Computed values

Compound; Symmetry; System; Functional; Remark; Result
the reaction SiH3N(CH3)2* → N(CH3)2* + SiH3* on Ni-terminated δ-Ni2Si(100) (axes b < a < c) precovered with 3.8 N(CH3)2 per nm²; -; 1.05 nm² cell; RPBE//rev-vdW-DF2; "the surface itself rearranges; the layer rearranges into a higher form than its reference, and a lower one may exist; the barrier may be too high, as the path starts above the reactants' lowest state; the reactant is unbound in this method, so this means little"; activation energy from the adsorbed reactant 2.22 eV
GaSb; F-43m; primary knock-on gallium atom, single 13.1 eV recoil event, 4 Sb nearest neighbours, 144-atom supercell at 0 K, initial velocity ~3° from [100] and 53° from the vector to one of those neighbours, aimed to miss the Sb atom 4.7 Å ahead by 2.0 Å; PBEsol on r²SCAN geometries; not checked against measurements; total formation energy of the relaxed residual defects 1.21 eV
GaAl₇N₈; Cm; Nb dopant on an Al site, ordered alloy, Wyckoff position 4b, coordinated by 4 N at an average distance of 1.89 Å; r2SCAN; the spin is unsure; m_loc(Nb), q = -1, PAW-sphere projection 1.59 Bohr magnetons
non-crystalline In-Ga oxide of metal composition In:Ga = 3:1; -; "O atom (bonded to 1 In and 2 Ga; 3.98 Å from the defect) at interstitial H (charge -1; as H on metal; nearest metals In at 1.8 Å, In at 2.3 Å, Ga at 2.4 Å, Ga at 2.6 Å and Ga at 2.9 Å)"; r2SCAN; "not checked against measurements; a learned potential made the glass; it may ionize in a larger cell; usually not the lowest form at this charge; without the cell's charged background, about 0.2 eV higher per unit of positive charge; with the core hole its sign may differ"; "initial-state O 1s core-level shift (CLS) from the mean O binding energy in the defect-free film -0.37 eV; ΔEB(O 1s, initial state) with respect to the same site in the defect-free cell -0.10 eV"
alpha-Al₂O₃; R-3c; Cu–Ca complex (Cuᵢ–Ca_Al), Q = +2, S = 1, ~C1; PBEsol on HSE06 geometries; -; "total aluminum spin population 0.01 electrons; total calcium spin population 0.00 electrons; total copper spin population 0.87 electrons; total oxygen spin population 1.12 electrons"
Os₃(CO)₁₀ClH(s); -; molecular crystal in the P-1 structure, primitive cell of 2 formula units; rev-vdW-DF2; -; "minimum intermolecular C–C distance 3.45 Å; shortest non-bonded Os...Cl distance between molecules 4.15 Å"
rearranged form of amorphous InGaZnO4 with OH, then modified (OH replaced by F: 3.4 per nm²); -; recoil ejection of InF from the surface, kick along the outward normal to the group InF as a whole, which has 4 In-O and 1 In-F bonds to the surface and whose In lies 1.99 Å below the highest atom, 1.16 nm² cell at 0 K, one trajectory after a recoil of 8.959 eV, the departing fragment being the kicked atoms with any ligands that hung on them, less any that have broken away; r²SCAN molecular dynamics; "may be off, as the trajectory didn't conserve energy well; a learned potential made the glass"; "μ of the departing fragment within its integration spheres at 193.3 fs 0.00 Bohr magnetons; μ of the departing fragment within its integration spheres at 269.8 fs 0.00 Bohr magnetons; μ of the departing fragment within its integration spheres at 335.8 fs 0.00 Bohr magnetons; μ of the departing fragment within its integration spheres at 421.3 fs 0.00 Bohr magnetons; μ of the departing fragment within its integration spheres at 497.8 fs 0.00 Bohr magnetons"
Ge(111), with one H on each top Ge atom; -; etch step (*Ge)GeH2Cl → *GeH + GeHCl(g) (GeHCl leaving), 1.25 nm² cell; r²SCAN+rVV10; the saddle covers only part of the step; "difference in outward supercell dipole between the transition state and the starting surface (TS minus surface) -0.16 e Å; TS Hirshfeld charge (reacting H atom) -0.07 e"